According to GGA-PBEsol, the tetragonal RbCsSe (100) surface in P4/nmm (film 8.6 angstroms in thickness) has an ionization potential of 3.27 eV.
According to PBE+D3(BJ), a sheet of Sn3S2Se4 in C2/m (1 layer) has an ionization potential of 6.18 eV.
According to HSE, the rhombohedral ordered AlP0.4As0.6 (11-20) surface in R3m (film 8.0 angstroms in thickness) has an ionization potential of 5.97 eV.
According to PBE+D3(BJ), a sheet of MgZnI4 in P2/m (1 layer) has an ionization potential of 6.19 eV.
At the GGA-PBE level, the monoclinic Al3BP4 (010) surface in Cm (film 9.3 angstroms in thickness) shows an ionization potential of 5.48 eV.
At the r²SCANh level, a 2D slab of monoclinic ordered W0.4Mo0.6S0.6Se1.4 in Cm (2 monolayers) (remark: doubtful) shows an ionization potential of 5.72 eV.
According to LDA, the 2H-SiC (10-10) surface in P63mc (hydrogen-terminated film, 13.3 Å thick) has an ionization potential of 5.06 eV.
According to r²SCAN+D3(BJ), a 2D slab of rhombohedral Sb2Se2Te in R3m (3 monolayers) (remark: doubtful) has an ionization potential of 5.59 eV.
At the GGA-PBEsol level, the trigonal ordered Cd0.5Hg0.5Te (11-20) surface in P3m1 (film 6.9 angstroms in thickness) shows an ionization potential of 5.32 eV.
At the LDA level, the monoclinic AlGa3N3P (010) surface in Cm (film 8.3 angstroms in thickness) shows an ionization potential of 5.31 eV.
At the PW91 level, a 2D slab of monoclinic Mo2WS6 in Cm (2 monolayers) (remark: doubtful) shows an ionization potential of 5.48 eV.
At the r²SCAN level, the tetragonal rutile SnO2 (001) surface (film 8.0 angstroms in thickness) shows an ionization potential of 6.72 eV. When SnO2 (P42/mnm) is measured, the ionisation energy is 7.9 eV.